DFT results

[rev-vdW-DF2] chlorine azide (Cmc2_1), 4 GPa: electron effective mass m* = 1.12 m_e
[r2SCAN] ordered CdS0.6Se0.4 (Cm): electron effective mass m* = 0.12 m_e